Simulation summary

r2SCAN gives Rh4Ir3Cu in C2/m a volume of 14 Å³ per atom. r2SCAN+rVV10 gives LiTlThS3 in Cmcm an electrons per atom (filled shells, S 3p) of 4.7 and a band centre from the valence band top (filled shells, S 3p) of -1.67 eV. r2SCAN predicts that Sc5CrRu6 in Immm has a site moments (Cr) of 2.18 μB. r2SCAN predicts that CaAg4Au4 in I4/mmm has a permittivity at 633 nm (ε1) of -14 and a permittivity at 633 nm (ε2) of 10. r2SCAN+rVV10 predicts that AsP3 in Cm has a mean Bader charge (As) of 0.21 e and a mean Bader charge (P) of -0.07 e. GW (G0W0@r2SCAN) predicts that LiZnP in F-43m has a theoretical least direct gap of 2.65 eV, a quasiparticle weight at valence top of 0.77, a quasiparticle weight at conduction bottom of 0.80, a theoretical band gap with spin-orbit coupling of 2.07 eV and a theoretical least direct gap with spin-orbit coupling of 2.63 eV. Experimentally, it has a band gap of 2.04 eV (half-Heusler). r2SCAN+rVV10 gives SiP4H8 in P21/c a shear modulus of 4.1 GPa, a Young's modulus of 10.4 GPa, a Poisson ratio of 0.26, a density of 1.41 g/cm³, a hydrostatic bulk modulus of 7.2 GPa and a universal anisotropy index of 0.49. r2SCAN gives Ba2CuTeO6 in I4/mmm a theoretical least direct gap slope with log volume of 2.67 eV, a log moment slope with log volume of -0.11 and a hydrostatic bulk modulus of 112 GPa. r2SCAN predicts that Y8P3NS3 in R-3m has an electrons per atom (filled shells, Y 4d) of 1.9, a band centre from the Fermi level (filled shells, Y 4d) of -3.04 eV, an electrons per atom (filled shells, P 3p) of 3.9, a band centre from the Fermi level (filled shells, P 3p) of -3.26 eV, an electrons per atom (filled shells, N 2p) of 4.2 and a band centre from the Fermi level (filled shells, N 2p) of -3.65 eV. r2SCAN predicts that Co4Ir5 in Immm has a plasma frequency of 4.35 eV, a rms Fermi velocity of 3.02 ×10⁵ m/s, a resistivity times mean free path of 9.10 ×10⁻¹⁶ Ω m², a lowest plasma frequency of 3.21 eV, a highest plasma frequency of 5.69 eV and a resistivity times mean free path along best axis of 5.76 ×10⁻¹⁶ Ω m². r2SCAN predicts that Pd3Au4Zn in C2/m has an absorption of a small sphere in water (400 to 700 nm) of 21 μm²/μm³ and an absorption of a small sphere in water (700 to 1350 nm) of 4.0 μm²/μm³. r2SCAN gives Ti2FeAu in P4/mmm an interband ε2 (0.5 eV) of 59, an interband ε2 (0.75 eV) of 50, an interband ε2 (1 eV) of 36, an interband ε2 (1.25 eV) of 24, an interband ε2 (1.5 eV) of 18 and an interband ε2 (2 eV) of 16.